Within PW91, the (001) surface of Ni3Sn2 (Pnma) (12.3 Å film) is found to have an E_vac − EF of 4.40 eV. A neutral In-on-Al antisite (site 1 of 2) in InAl2N3 (Cmc21) (24-atom cell) was studied in mBJ, where its calculated largest gap near EF equals 2.438 eV and its calculated highest occupied to lowest unoccupied eigenvalue gap equals 2.438 eV. Within DFT-PBEsol, AlBN2 (Cm, no. 8) is found to have a static k value of 9.4. Within DFT-PBEsol, AlGaInP3(11-20) (P3m1, no. 156) (film thickness 5.9 Å) is found to have an E_vac − E_VBM of 5.47 eV. Vanadium incorporated on the titanium sublattice in TiHf2C3 (P2/m, no. 10) (sublattice concentration 1/4) was studied in DFT-r2SCAN, where its density of electronic states g(E) within roughly 0.4 eV on either side of the Fermi level equals 0.179 states/eV per atom. Within DFT-PBE, the (001) surface of NaMgAs (P4/nmm) (7.2 Å film) is found to have an electron affinity χ of 1.98 eV. In6Se3TeS2 (Cm, no. 8) was studied in r²SCAN+rVV10, where its formation energy from the elements equals -0.64 eV/atom. Within PBE+D3(BJ), SeS (P4/mmm, no. 123) is found to have a density of electronic states g(E) within roughly 0.4 eV on either side of the Fermi level of 0.526 states/eV per atom.